Computed values

crystal, space group, case, theory, HSE06 CBO vs. InP [eV], hole barrier height Φh from InP (HSE06) [eV], limiting energy barrier from InP at the lowest-energy facet with the HSE06 hybrid functional [eV]
Gd2Mo3O12, P-421m, (201) surface, "band alignment (HSE06, as a correction to r2SCAN)", 0.50, 3.24, 0.50
orthorhombic LaLuO₃ (100) surface, Pnma, -, "band alignment (HSE06, as a correction to r2SCAN)", 4.09, 0.89, 0.89